DFT results

gas-phase dissociation GaMe(NCO)⁺ → GaMe + NCO⁺
functional: ωB97M-V//ωB97X-D3(BJ)
remark: not checked against measurements
energy of dissociation at 0 K: 7.58 eV